{"formula": "H/1T-PtS2 monolayer (single adatom)", "xc": "r2SCAN+rVV10", "remark": "not checked against measurements", "adsorption energy from the free atom (negative if bound) [eV]": -1.521}
{"formula": "isolated W adatom on Al(111) with 25% Cu in the top layer", "xc": "RPBE", "remark": "the same calculation in r2SCAN+rVV10 missed its lab check on metal adatoms; the adatom is metastable, as it's lower once it enters or rearranges the surface; the added element's arrangement is assumed", "adsorption energy from the free atom (negative if bound) [eV]": -3.237}
{"formula": "single Ta atom adsorbed on Co(0001) at a biaxial strain of −1.5%", "xc": "r2SCAN+rVV10", "remark": "this method missed its lab check on metal adatoms", "adsorption energy from the free atom (negative if bound) [eV]": -6.566}
{"formula": "isolated W adatom on Ru(0001) with 25% Ag in the top layer", "xc": "RPBE", "remark": "the same calculation in r2SCAN+rVV10 missed its lab check on metal adatoms; the added element's arrangement is assumed", "adsorption energy from the free atom (negative if bound) [eV]": -6.651}